Calculated properties

N-terminated ε-TaN(10-11) with one Ta atom 3.7 Å below the surface replaced by W | r²SCAN+rVV10 on rescaled rev-vdW-DF2 geometries (remark: the same calculation in rev-vdW-DF2 missed its lab check on pure metals) | W_Ta defect formation energy with chemical potentials from solid W and solid Ta 2.39 eV
substitutional Sc at a site 1.2 Å below the Rh(110) surface | r²SCAN+rVV10 on rescaled rev-vdW-DF2 geometries (remark: the same calculation in rev-vdW-DF2 missed its lab check on pure metals) | Sc_Rh defect formation energy with chemical potentials from solid Sc and solid Rh -2.62 eV